Calculations on Ni1 Pd4 Pt1 (No. 1) with DFT-HSE06 (remark: doubtful: it includes the strain energy of another functional's geometry) yield an alloy formation enthalpy from the C2/m parent compounds Pd2Ni and Pd2Pt of -42.87 meV atom⁻¹.

With DFT (LDA), we obtain for Al2 Ge2 O7 (No. 11) a computed largest spacing between adjacent energy levels near the Fermi level of 3.085 eV and a computed occupied-unoccupied gap of 3.085 eV.

With DFT-PBEsol, we obtain for the (11-20) surface of HfTaB4 (P6/mmm) (4.7 Å film) an electron work function of 4.78 eV.

Calculations on the (100) surface of Au2 Rh1 Y1 (No. 119) (film 12.5 angstroms in thickness) with DFT (LDA) yield an electronic density of states near the Fermi level (within about 0.2 eV) of 0.438 states/eV per atom.

Calculations on Ba1 Co1 Ni1 P2 (No. 119) with DFT-PBEsol yield a ΔEf of -0.87 eV atom⁻¹.

With DFT-r2SCAN, we obtain for a neutral Sc vacancy (VSc) (next to 4 Ag, 1 Al, 3 In and 6 Sc) in Ag2 Al1 In1 Sc4 (No. 166) (calculated in a cell of 32 atoms) an average outward relaxation of the first-neighbor shell around the defect of -0.100 Å and a largest atomic shift in the host crystal of 0.364 Å.

Calculations on Al1 Pt1 Sr2 (No. 160) with MACE-MPA-0 (machine-learned potential) yield a cell volume per atom of 34.0 Å³ per atom.

With HSE12s, we obtain for a slab model of the (010) surface of Ni5 Si1 (around 11 Å in thickness) a magnetization M of 0.74 μB per atom.